[HSE06 hybrid DFT] Be2SeS [P3m1]: computed least direct gap = 5.14 eV, computed band gap with spin-orbit coupling = 3.93 eV, density = 3.42 g/cm³, energy above competing phases = 26 meV/atom
[HSE06 hybrid DFT] orthorhombic Sn2SeS [Pmc2_1, orthorhombic]: computed least direct gap = 1.38 eV
[HSE06 hybrid DFT] cubic Mg6GeSe2S6 [Fm-3m, cubic]: computed least direct gap = 1.90 eV, density = 3.25 g/cm³, energy above competing phases = 94 meV/atom
[HSE06 hybrid DFT] tetragonal Ga2AlAs3 [I-4m2, tetragonal]: computed least direct gap = 1.70 eV, computed band gap with spin-orbit coupling = 1.59 eV, density = 4.72 g/cm³, energy above competing phases = 2 meV/atom